Relaxed structures from a DFT study of interstitial O near the interface of amorphous Al2O3 on amorphous InGaZnO4

They can include metastable forms and reference structures, such as a clean host or a free molecule. Learned potentials proposed many of the starting structures, and made any amorphous part.

A periodic cell (Al52Ga20In20O159Zn20), relaxed in r2SCAN:
271
Lattice="11 0 0 0 11 0 0 0 25.6374" pbc="T T T"
O 5.275 6.949 0.107
Ga 8.279 3.68 0.164
O 0.205 9.889 0.239
In 2.51 3.848 0.471
Zn 6.894 0.236 0.684
Zn 3.503 0.506 0.651
Ga 5.547 5.189 0.926
O 8.927 5.254 0.963
O 5.761 3.172 1.1
In 10.894 6.094 1.058
In 3.39 7.367 1.149
O 1.299 7.7 1.165
In 9.169 8.938 1.151
O 3.728 5.241 1.438
O 9.045 2.692 1.581
O 7.218 8.031 1.59
O 3.273 9.82 1.605
O 0.326 0.942 1.74
O 3.021 2.144 1.653
Zn 10.963 2.869 1.667
Zn 1.391 9.671 1.8
O 0.814 4.515 2.213
O 5.79 0.252 2.362
Ga 5.723 2.106 2.528
O 8.742 10.541 2.536
O 6.362 5.482 2.647
O 9.806 7.361 2.564
Zn 8.473 5.718 2.802
O 4.293 7.683 3.037
Ga 10.334 0.241 3.11
In 6.348 7.563 3.432
Ga 2.803 2.023 3.462
Zn 8.826 2.837 3.489
O 0.435 9.721 3.527
In 4.187 9.877 3.474
O 7.1 2.113 3.761
O 1.401 6.811 3.834
O 4.558 2.691 3.86
Zn 5.011 4.778 3.876
Ga 1.39 4.931 3.947
Ga 10.926 7.903 3.918
In 7.297 10.963 4.141
O 9.269 4.542 4.213
O 2.893 0.387 4.254
O 1.575 3.037 4.322
O 10.075 1.469 4.471
O 3.237 5.087 4.582
O 5.935 9.375 4.561
Zn 3.211 7.035 4.665
O 7.751 6.934 4.838
Zn 1.633 10.105 5.087
O 3.106 8.871 5.196
Ga 5.663 2.473 5.455
O 6.113 4.281 5.463
O 8.694 10.138 5.486
Zn 0.094 3.012 5.635
O 10.545 8.088 5.67
In 8.135 5.068 5.841
O 6.617 1.009 5.946
O 0.81 4.946 5.871
O 4.827 6.718 5.969
In 8.526 8.248 6.35
In 2.751 4.116 6.448
In 9.794 0.561 6.475
O 4.144 2.426 6.602
In 4.746 8.631 6.622
Zn 0.136 6.543 6.728
O 0.81 10.738 6.733
Zn 2.735 0.999 7.041
O 9.756 2.631 7.041
O 1.483 2.564 7.17
O 4.268 10.59 7.231
Zn 5.563 5.415 7.261
O 9.195 6.38 7.283
O 6.817 8.836 7.569
O 7.36 4.427 7.699
O 1.458 7.629 7.651
In 6.424 10.995 7.715
Ga 0.784 9.307 7.944
O 3.985 4.557 8.1
O 8.467 0.455 8.152
In 8.104 2.609 8.481
Ga 4.402 2.735 8.573
O 6.094 1.951 8.698
O 10.085 9.165 8.716
In 0.23 3.088 8.807
O 4.246 8.368 8.8
Zn 8.378 5.591 8.945
O 3.33 1.196 9.083
Ga 3.875 10.228 9.082
O 5.96 6.148 9.151
Zn 2.381 7.507 9.313
O 2.004 9.813 9.306
O 10.977 1.188 9.627
O 9.387 3.896 9.601
In 6.282 8.201 9.616
O 5.707 10.402 9.762
O 1.699 3.966 9.973
In 9.409 10.943 10.007
Zn 1.695 0.541 10.137
Ga 4.695 5.309 10.223
O 8.272 7.146 10.181
Ga 9.983 7.943 10.159
O 4.534 3.445 10.391
O 0.472 6.956 10.378
Zn 6.128 1.276 10.58
O 8.082 1.506 10.582
O 3.25 6.487 10.657
Ga 2.859 3.074 11.179
O 9.756 9.391 11.357
In 1.201 5.416 11.567
O 2.195 1.464 11.726
In 9.183 2.865 11.686
O 3.393 9.377 11.846
O 5.458 5.937 11.911
Zn 7.532 6.301 11.937
Ga 4.233 7.544 11.933
O 5.908 8.503 11.929
O 10.962 3.717 12.139
O 5.241 1.233 12.246
O 8.162 4.569 12.394
Zn 4.995 10.343 12.416
O 2.842 4.347 12.487
O 10.157 1.156 12.819
Ga 0.987 1.306 13.102
Ga 9.811 8.923 13.136
O 8.307 7.737 13.212
Ga 2.294 9.123 13.327
Zn 4.367 4.984 13.399
O 0.573 8.268 13.436
O 3.319 7.312 13.485
Ga 5.934 2.081 13.688
O 0.586 5.608 13.652
O 7.792 2.224 13.785
Ga 6.7 8.437 13.761
Al 0.011 3.996 13.89
O 1.554 10.773 13.933
O 5.878 3.894 13.968
O 6.261 10.194 14.047
Al 7.779 4.088 14.052
O 1.051 2.654 14.342
O 9.505 9.924 14.621
Al 0.668 6.972 14.67
In 9.304 1.06 14.798
O 9.498 3.865 14.834
O 7.485 5.58 15.045
O 3.135 9.221 15.078
O 5.754 7.607 15.213
Al 3.683 7.506 15.324
O 5.323 1.464 15.361
O 4.16 5.699 15.369
O 10.229 7.227 15.631
O 2.012 6.771 15.735
Al 1.987 10.433 15.685
Al 6.189 10.935 15.653
Al 5.854 5.676 15.842
O 3.085 3.428 15.893
Al 1.418 2.548 16.119
Al 8.664 6.48 16.062
Al 9.85 8.966 16.099
O 7.828 0.3 16.211
Al 2.518 5.087 16.174
O 2.258 1.018 16.302
O 10.556 1.884 16.413
Al 4.599 2.743 16.439
O 0.726 4.284 16.428
O 8.199 8.23 16.363
O 0.5 9.639 16.378
Al 9.857 3.577 16.68
O 5.77 4.074 16.772
O 5.548 9.755 16.771
Al 6.519 8.219 16.935
O 8.099 2.776 17.202
O 8.936 5.13 17.201
O 4.011 7.68 17.329
O 6.658 6.381 17.376
Al 7.308 4.28 17.62
O 2.736 10.148 17.641
Al 7.902 1.131 17.774
O 4.295 1.89 17.935
O 2.622 5.266 17.948
Al 4.228 9.343 17.866
O 1.54 2.529 18.118
Al 1.02 9.543 18.089
Al 2.631 1.03 18.167
O 10.279 3.463 18.535
Al 1.141 4.311 18.5
Al 2.869 6.913 18.477
O 10.198 9.043 18.528
O 1.425 7.915 18.607
O 6.5 0.528 18.658
O 9.337 0.76 18.732
Al 10.891 1.765 18.7
O 6.78 8.503 18.707
O 0.884 0.167 18.836
O 0.089 5.72 18.884
Al 7.2 6.801 19.148
O 7.497 4.676 19.328
Al 9.438 4.998 19.254
Al 10.712 7.406 19.266
O 8.945 6.808 19.375
Al 5.105 1.456 19.477
O 4.577 9.475 19.588
Al 9.463 10.245 19.638
Al 6.354 9.922 19.811
O 3.331 0.861 19.925
O 3.523 6.757 20.124
O 1.812 4.228 20.306
O 5.968 2.789 20.417
O 6.013 6.333 20.37
O 0.403 1.852 20.487
O 7.985 10.13 20.519
Al 0.98 0.14 20.717
Al 6.185 4.577 20.765
O 2.062 9.7 20.825
O 5.61 0.348 20.92
O 9.747 4.668 20.987
Al 2.912 5.398 21.044
O 0.153 7.417 20.999
Al 3.762 10.383 20.963
O 10.448 10.29 21.056
Al 4.957 7.467 21.29
Al 1.267 2.981 21.448
O 6.195 8.773 21.525
O 4.341 4.497 21.606
Al 6.555 1.675 21.762
Al 1.726 8.161 21.83
Al 0.036 5.737 21.866
O 8.22 2.28 22.23
O 1.823 6.25 22.165
O 3.587 8.357 22.174
Al 7.607 9.587 22.156
O 7.176 4.817 22.302
Al 8.823 4.098 22.416
O 1.004 0.372 22.526
O 2.641 2.403 22.48
O 0.458 3.971 22.638
O 3.895 10.933 22.779
Al 4.096 3.301 22.873
Al 10.603 10.174 22.853
O 5.135 6.63 23.006
O 9.067 9.02 22.957
O 7.069 0.114 23.071
O 5.573 2.356 23.098
O 9.773 5.981 23.095
Al 2.456 0.801 23.3
O 0.746 8.806 23.285
Al 6.551 5.815 23.661
Al 8.461 1.359 23.762
Al 9.212 7.451 23.811
Al 4.179 7.916 23.819
Al 5.361 10.792 23.785
O 9.958 0.469 24.116
O 9.29 3.594 24.161
Al 0.058 3.879 24.317
O 7.528 7.166 24.302
O 5.365 9.136 24.412
O 4.013 3.499 24.636
O 2.748 7.946 24.809
O 2.091 0.522 24.961
Al 5.676 2.64 24.964
O 6.574 4.56 24.978
Al 0.969 8.39 25.038
O 7.472 1.951 25.137
O 5.159 0.826 25.23
O 0.994 5.086 25.186
O 10.205 7.647 25.264
O 0.527 2.538 25.361
Al 0.362 0.695 25.486
Al 6.587 8.22 25.5
O 7.688 9.724 25.501

A periodic cell (Al52Ga20In20O159Zn20, charge -2), relaxed in r2SCAN:
271
Lattice="11 0 0 0 11 0 0 0 25.6374" pbc="T T T"
O 5.276 6.954 0.092
Ga 8.254 3.678 0.249
O 0.207 9.908 0.222
In 2.488 3.856 0.481
Zn 6.92 0.256 0.648
Zn 3.517 0.517 0.652
Ga 5.539 5.207 0.933
O 8.927 5.256 0.963
O 5.786 3.187 1.102
In 10.889 6.107 1.058
In 3.391 7.383 1.115
O 1.3 7.711 1.142
In 9.121 8.938 1.143
O 3.714 5.261 1.411
O 9.037 2.621 1.589
O 7.193 8.041 1.605
O 3.256 9.847 1.613
O 0.352 0.95 1.749
O 3.053 2.155 1.661
Zn 10.941 2.879 1.694
Zn 1.377 9.67 1.791
O 0.84 4.514 2.178
O 5.785 0.251 2.338
Ga 5.696 2.101 2.517
O 9.799 7.378 2.54
O 8.748 10.538 2.536
O 6.346 5.477 2.651
Zn 8.47 5.74 2.811
O 4.286 7.706 3
Ga 10.337 0.245 3.1
In 6.334 7.556 3.436
Ga 2.795 2.027 3.467
Zn 8.806 2.837 3.489
O 0.434 9.721 3.524
In 4.17 9.886 3.485
O 7.083 2.097 3.75
O 1.353 6.783 3.812
O 4.553 2.678 3.868
Zn 5.02 4.796 3.923
Ga 1.398 4.921 3.936
Ga 10.915 7.899 3.906
In 7.298 10.956 4.118
O 9.281 4.53 4.214
O 2.887 0.408 4.297
O 1.514 3.018 4.269
O 10.053 1.45 4.475
O 3.229 5.061 4.587
Zn 3.209 7.043 4.59
O 5.931 9.382 4.554
O 7.809 6.924 4.778
Zn 1.625 10.087 5.096
O 3.107 8.879 5.197
Ga 5.699 2.465 5.436
O 6.157 4.254 5.442
O 8.677 10.121 5.482
Zn 0.097 3.004 5.626
O 10.554 8.092 5.665
In 8.129 5.065 5.835
O 0.817 4.926 5.887
O 4.967 6.718 5.92
O 6.662 1.012 5.952
In 8.524 8.227 6.325
In 2.774 4.125 6.447
In 9.788 0.541 6.46
O 4.184 2.433 6.601
In 4.745 8.607 6.585
Zn 0.14 6.534 6.707
O 0.79 10.721 6.738
Zn 2.796 0.996 6.983
O 1.521 2.542 7.148
O 9.787 2.61 7.052
O 4.304 10.585 7.215
Zn 5.581 5.443 7.272
O 9.193 6.382 7.275
O 6.842 8.831 7.574
O 7.373 4.417 7.706
O 1.448 7.612 7.667
In 6.446 10.979 7.705
Ga 0.791 9.296 7.947
O 4.002 4.563 8.101
O 8.486 0.45 8.159
In 8.116 2.607 8.472
Ga 4.426 2.738 8.565
O 6.111 1.937 8.706
In 0.254 3.066 8.782
O 4.26 8.361 8.776
O 10.107 9.165 8.751
Zn 8.384 5.588 8.945
O 3.354 1.192 9.072
Ga 3.896 10.222 9.053
O 5.993 6.136 9.197
Zn 2.409 7.498 9.306
O 2.027 9.81 9.294
O 9.412 3.878 9.601
In 6.288 8.189 9.6
O 10.995 1.19 9.657
O 5.717 10.388 9.766
O 1.704 3.95 9.97
In 9.427 10.937 10.012
Zn 1.726 0.541 10.121
O 8.293 7.139 10.198
Ga 9.998 7.935 10.184
Ga 4.722 5.305 10.252
O 4.547 3.44 10.394
O 0.485 6.953 10.414
Zn 6.141 1.262 10.581
O 8.095 1.492 10.594
O 3.271 6.482 10.661
Ga 2.869 3.067 11.177
O 9.763 9.389 11.379
In 1.213 5.399 11.576
O 2.21 1.451 11.726
In 9.207 2.868 11.666
O 5.462 5.939 11.948
Zn 7.529 6.288 11.936
Ga 4.237 7.533 11.947
O 5.906 8.505 11.943
O 3.389 9.367 11.86
O 10.979 3.705 12.156
O 5.25 1.223 12.251
O 8.16 4.55 12.391
Zn 4.995 10.335 12.408
O 2.841 4.33 12.49
O 10.16 1.147 12.823
Ga 0.991 1.296 13.096
O 8.304 7.732 13.222
Ga 9.806 8.918 13.154
Ga 2.292 9.108 13.34
Zn 4.361 4.964 13.41
O 3.308 7.308 13.495
O 0.566 8.262 13.46
Ga 5.931 2.065 13.702
O 0.578 5.601 13.664
O 7.785 2.205 13.802
Ga 6.693 8.43 13.762
Al 0.023 3.981 13.909
O 1.557 10.764 13.941
O 5.876 3.877 13.982
Al 7.777 4.071 14.049
O 6.26 10.188 14.058
O 1.053 2.628 14.348
O 9.506 9.919 14.639
Al 0.654 6.961 14.687
In 9.307 1.056 14.804
O 9.495 3.841 14.832
O 7.483 5.572 15.038
O 3.131 9.211 15.092
O 5.746 7.598 15.213
Al 3.676 7.494 15.332
O 5.316 1.451 15.379
O 4.155 5.689 15.376
O 2.006 6.761 15.741
O 10.215 7.219 15.65
Al 1.986 10.424 15.698
Al 6.187 10.924 15.664
Al 5.853 5.658 15.838
O 3.087 3.417 15.897
Al 1.417 2.538 16.123
Al 8.643 6.477 16.078
Al 9.844 8.961 16.122
O 7.826 0.285 16.219
Al 2.507 5.074 16.176
O 2.258 1.01 16.314
O 10.555 1.873 16.425
O 0.721 4.274 16.393
O 8.186 8.232 16.364
O 0.497 9.633 16.388
Al 4.593 2.73 16.457
Al 9.855 3.569 16.679
O 5.765 4.063 16.782
O 5.532 9.743 16.772
Al 6.505 8.21 16.936
O 8.091 2.758 17.201
O 8.919 5.109 17.191
O 4.003 7.666 17.334
O 6.659 6.375 17.364
Al 7.305 4.258 17.63
O 2.732 10.14 17.649
Al 7.891 1.117 17.782
O 2.614 5.254 17.946
Al 4.219 9.328 17.877
O 4.282 1.888 17.959
O 1.536 2.538 18.116
Al 1.014 9.539 18.104
Al 2.619 1.024 18.184
O 10.274 3.462 18.528
Al 1.129 4.319 18.519
Al 2.852 6.901 18.482
O 10.193 9.048 18.534
O 1.418 7.91 18.601
O 6.482 0.518 18.651
O 9.33 0.758 18.734
Al 10.883 1.767 18.694
O 6.759 8.494 18.704
O 0.877 0.175 18.827
O 0.077 5.727 18.836
Al 7.192 6.794 19.146
Al 9.443 5.013 19.237
O 7.492 4.663 19.331
O 8.928 6.809 19.344
Al 10.705 7.396 19.28
Al 5.094 1.442 19.503
O 4.561 9.444 19.599
Al 9.455 10.247 19.648
Al 6.339 9.909 19.826
O 3.307 0.835 19.939
O 3.504 6.755 20.129
O 1.802 4.246 20.319
O 5.963 2.773 20.437
O 5.993 6.32 20.351
O 0.404 1.866 20.476
O 7.974 10.133 20.516
Al 0.978 0.154 20.716
Al 6.173 4.566 20.775
O 2.02 9.687 20.803
O 5.591 0.333 20.909
O 9.761 4.699 20.967
O 0.122 7.426 21.004
Al 3.732 10.332 20.988
Al 2.895 5.415 21.081
O 10.43 10.339 21.065
Al 4.951 7.475 21.264
Al 1.253 2.994 21.45
O 6.21 8.758 21.51
O 4.335 4.505 21.61
Al 6.57 1.639 21.8
Al 1.677 8.148 21.809
Al 0.038 5.772 21.858
O 3.59 8.415 22.129
O 8.226 2.337 22.206
O 1.827 6.258 22.21
Al 7.595 9.618 22.171
O 7.164 4.857 22.306
Al 8.834 4.189 22.403
O 1.014 0.387 22.52
O 2.633 2.425 22.48
O 0.431 3.969 22.641
O 3.888 10.949 22.786
Al 4.092 3.313 22.879
Al 10.591 10.203 22.858
O 7.012 0.133 23.024
O 5.104 6.656 22.988
O 9.064 9.034 22.956
O 5.572 2.382 23.099
O 9.736 5.941 23.108
Al 2.457 0.823 23.301
O 0.734 8.827 23.276
Al 6.516 5.844 23.671
Al 8.628 1.638 23.805
Al 9.197 7.454 23.801
Al 4.163 7.963 23.783
Al 5.365 10.812 23.785
O 9.991 0.539 24.121
O 9.287 3.504 24.162
Al 0.058 3.891 24.324
O 7.513 7.185 24.293
O 5.349 9.155 24.412
O 3.999 3.505 24.641
O 2.743 7.987 24.785
O 2.101 0.553 24.964
Al 5.677 2.663 24.959
O 6.556 4.578 24.974
Al 0.956 8.407 25.024
O 7.469 1.985 25.133
O 5.161 0.85 25.227
O 0.978 5.114 25.171
O 10.201 7.654 25.246
O 0.543 2.565 25.379
Al 0.378 0.714 25.499
Al 6.58 8.245 25.512
O 7.685 9.734 25.466

A periodic cell (Al52Ga20In20O159Zn20, charge -1, net moment 1 μB), relaxed in HSE06:
271
Lattice="11 0 0 0 11 0 0 0 25.6374" pbc="T T T"
O 7.628 9.658 0.004
O 5.286 6.929 0.08
Ga 8.259 3.703 0.248
O 0.179 9.882 0.231
In 2.501 3.865 0.463
Zn 6.873 0.297 0.628
Zn 3.496 0.527 0.63
Ga 5.538 5.203 0.938
O 8.92 5.276 0.994
O 5.787 3.194 1.112
In 10.897 6.089 1.071
In 3.408 7.391 1.072
O 1.312 7.692 1.104
In 9.252 8.954 1.12
O 3.713 5.273 1.39
O 7.147 8.082 1.545
O 3.031 2.17 1.638
O 9.037 2.642 1.576
Zn 10.943 2.865 1.646
O 3.272 9.829 1.565
O 0.343 0.933 1.729
Zn 1.4 9.655 1.781
O 0.833 4.49 2.194
O 5.784 0.257 2.322
Ga 5.732 2.097 2.523
O 9.801 7.41 2.508
O 8.789 10.494 2.544
O 6.332 5.552 2.658
Zn 8.478 5.77 2.853
O 4.283 7.729 2.964
Ga 10.362 0.234 3.105
Ga 2.814 2.023 3.443
In 4.212 9.896 3.417
Zn 8.824 2.819 3.483
O 0.46 9.712 3.514
O 7.113 2.054 3.738
O 1.29 6.772 3.759
In 6.184 7.435 3.788
O 4.573 2.679 3.853
Zn 5.001 4.739 3.912
Ga 1.392 4.916 3.942
Ga 10.882 7.918 3.906
In 7.334 10.937 4.121
O 2.901 0.372 4.183
O 9.281 4.507 4.219
O 1.608 3.031 4.328
O 10.093 1.442 4.471
Zn 3.103 7.098 4.478
O 5.937 9.412 4.527
O 3.237 5.141 4.598
O 7.93 6.912 4.743
Zn 1.668 10.105 5.085
O 3.137 8.871 5.187
Ga 5.702 2.45 5.45
O 6.184 4.235 5.417
O 8.699 10.121 5.494
Zn 0.106 3.004 5.636
O 10.564 8.096 5.663
In 8.17 5.047 5.845
O 5.218 6.805 5.791
O 6.668 0.999 5.94
O 0.817 4.932 5.861
In 8.558 8.229 6.348
In 2.763 4.086 6.398
In 9.806 0.537 6.471
O 4.178 2.408 6.58
In 4.73 8.614 6.587
Zn 0.162 6.543 6.709
O 0.817 10.717 6.729
Zn 2.777 1.012 7.068
O 9.787 2.589 7.05
O 1.508 2.562 7.17
Zn 5.609 5.446 7.24
O 4.321 10.591 7.202
O 9.21 6.381 7.267
O 6.868 8.836 7.561
O 7.4 4.416 7.688
O 1.461 7.627 7.67
In 6.465 10.98 7.695
O 4.017 4.57 7.988
Ga 0.818 9.312 7.965
O 8.497 0.449 8.161
In 8.127 2.602 8.474
Ga 4.448 2.77 8.546
O 6.125 1.946 8.702
O 4.282 8.356 8.713
In 0.251 3.047 8.811
O 10.139 9.173 8.761
Zn 8.418 5.58 8.944
Ga 3.925 10.222 9.028
O 3.381 1.21 9.071
O 5.991 6.143 9.181
Zn 2.425 7.487 9.301
O 2.072 9.822 9.291
O 0.035 1.153 9.632
O 9.414 3.857 9.598
In 6.298 8.184 9.578
O 5.732 10.372 9.732
O 1.678 3.97 9.974
In 9.453 10.942 10.008
Zn 1.768 0.539 10.155
O 8.304 7.14 10.187
Ga 10.006 7.944 10.194
O 4.522 3.493 10.349
Ga 4.764 5.344 10.305
O 0.481 6.947 10.429
Zn 6.174 1.229 10.575
O 8.127 1.483 10.595
O 3.323 6.531 10.657
Ga 2.861 3.105 11.164
O 9.763 9.398 11.379
In 1.172 5.394 11.591
O 2.21 1.495 11.741
In 9.19 2.857 11.709
O 5.896 8.525 11.94
O 3.377 9.387 11.903
O 5.485 5.961 11.973
Zn 7.554 6.298 11.957
Ga 4.238 7.566 11.969
O 5.284 1.234 12.247
O 10.957 3.71 12.169
O 8.157 4.545 12.403
O 2.845 4.38 12.458
Zn 4.973 10.357 12.457
O 10.172 1.171 12.86
Ga 1.004 1.313 13.124
O 8.291 7.755 13.218
Ga 9.8 8.925 13.156
Zn 4.355 4.983 13.426
Ga 2.279 9.109 13.373
O 3.316 7.318 13.514
O 0.555 8.265 13.479
Ga 5.935 2.076 13.713
O 0.559 5.603 13.669
O 7.788 2.212 13.809
Ga 6.678 8.44 13.765
Al 0.01 3.984 13.922
O 5.875 3.884 13.991
O 1.555 10.774 13.961
Al 7.774 4.077 14.063
O 6.24 10.19 14.077
O 1.065 2.654 14.363
O 9.498 9.928 14.637
Al 0.641 6.956 14.699
In 9.299 1.061 14.819
O 9.491 3.847 14.846
O 7.482 5.574 15.05
O 3.103 9.204 15.119
O 5.747 7.6 15.22
Al 3.664 7.491 15.349
O 5.312 1.459 15.383
O 4.152 5.69 15.391
O 1.996 6.746 15.745
O 10.197 7.218 15.651
Al 1.966 10.425 15.72
Al 6.176 10.931 15.678
Al 5.851 5.655 15.844
O 3.083 3.417 15.919
Al 1.411 2.542 16.141
Al 8.626 6.481 16.103
Al 9.835 8.958 16.103
O 7.814 0.296 16.223
Al 2.505 5.07 16.193
O 2.245 1.01 16.332
O 10.546 1.876 16.422
O 0.718 4.272 16.422
O 8.184 8.24 16.379
O 0.476 9.632 16.406
Al 4.589 2.73 16.473
Al 9.851 3.565 16.688
O 5.763 4.064 16.791
O 5.522 9.745 16.78
Al 6.497 8.212 16.935
O 8.089 2.758 17.212
O 8.917 5.106 17.204
O 3.989 7.666 17.338
O 6.668 6.376 17.361
Al 7.303 4.256 17.631
O 2.714 10.139 17.663
Al 7.885 1.118 17.789
Al 4.205 9.327 17.875
O 4.278 1.882 17.971
O 2.604 5.254 17.959
O 1.527 2.532 18.131
Al 0.997 9.535 18.121
Al 2.612 1.022 18.195
O 10.27 3.461 18.535
Al 1.114 4.318 18.513
Al 2.839 6.901 18.483
O 1.409 7.908 18.62
O 10.193 9.043 18.567
O 6.478 0.515 18.661
O 9.324 0.758 18.738
Al 10.876 1.767 18.7
O 6.736 8.484 18.706
O 0.861 0.172 18.844
O 0.069 5.724 18.856
Al 7.186 6.789 19.141
Al 9.433 5.011 19.234
O 7.48 4.658 19.332
O 8.918 6.802 19.343
Al 10.69 7.393 19.288
Al 5.088 1.429 19.512
O 4.551 9.444 19.599
Al 9.449 10.25 19.65
Al 6.329 9.906 19.82
O 3.311 0.823 19.945
O 3.507 6.746 20.124
O 1.794 4.247 20.325
O 5.955 2.768 20.446
O 5.993 6.311 20.351
O 0.394 1.865 20.486
O 7.965 10.12 20.506
Al 0.945 0.154 20.725
Al 6.171 4.559 20.765
O 1.986 9.69 20.811
O 5.6 0.33 20.925
O 9.747 4.692 20.966
O 0.094 7.422 21.014
Al 3.703 10.312 20.98
Al 2.892 5.413 21.077
O 10.399 10.343 21.083
Al 4.944 7.475 21.229
Al 1.249 2.995 21.446
O 6.199 8.754 21.504
O 4.325 4.498 21.619
Al 6.571 1.642 21.795
Al 0.032 5.758 21.838
Al 1.645 8.143 21.792
O 3.579 8.428 22.087
O 8.219 2.336 22.219
O 1.817 6.264 22.194
Al 7.582 9.614 22.151
O 7.151 4.845 22.306
Al 8.827 4.193 22.401
O 0.977 0.387 22.532
O 2.618 2.417 22.49
O 0.424 3.969 22.637
O 3.859 10.939 22.778
Al 4.087 3.293 22.869
Al 10.571 10.197 22.863
O 7.018 0.113 23.045
O 5.09 6.668 22.977
O 9.033 9.038 22.985
O 5.563 2.356 23.103
O 9.732 5.923 23.102
Al 2.43 0.812 23.293
O 0.713 8.819 23.275
Al 6.49 5.83 23.652
Al 4.146 7.991 23.724
Al 5.348 10.832 23.745
Al 8.626 1.652 23.813
Al 9.199 7.437 23.782
O 9.958 0.52 24.147
O 9.28 3.503 24.172
Al 0.056 3.881 24.313
O 7.506 7.169 24.264
O 5.355 9.158 24.373
O 4.005 3.501 24.634
O 2.753 7.992 24.758
O 2.076 0.515 24.953
Al 5.675 2.668 24.955
O 6.558 4.576 24.979
Al 0.961 8.386 25.005
O 7.461 1.978 25.141
O 5.153 0.843 25.212
O 0.969 5.086 25.19
O 10.196 7.636 25.234
O 0.54 2.545 25.352
Al 6.538 8.196 25.427
Al 0.363 0.702 25.488
